Computed values

With r2SCAN+U, we obtain for BaMgVF6 in Pbcn (remark: the magnetic order is undecided) a maximum on-site magnetic moment of 2.22 μ_B, a magnetisation μ_0M of 0.00 T and a lowest energy among non-FM spin configurations, referenced to FM of 0.0 meV per magnetic atom.

With PBEsol, we obtain for tetragonal BeFe6Ga in P4/mmm a density of 7.99 g/cm3, an energy above the convex hull of competing phases of 65 meV/atom and a DOS at the Fermi level of 0.92 per eV per atom.

Calculations on rhombohedral CaCdSe2 in R-3m with r2SCAN yield a formation energy from the elements of -1.47 eV atom⁻¹.

Calculations on Ti6MnGe in R-3m with r2SCAN yield a net magnetic moment μ of 0.00 μ_B/atom.

With DD-r2SCANH, we obtain for trigonal titanium dioxide in P3121 a lowest direct band-to-band transition energy minus band gap in DD-r2SCANH of 0.00 eV.

With r2SCAN, we obtain for a cubic trimanganese silicide(111) slab in Pm-3m a surface energy σ of 1.75 J m⁻².

With PBEsol, we obtain for tetragonal Al8Fe3Ru in P42/mnm an average volume per atom of 12.8 Å^3/atom.

With r2SCAN, we obtain for tetragonal Fe5Pd in P4/mmm an average volume per atom of 12.4 Å^3/atom.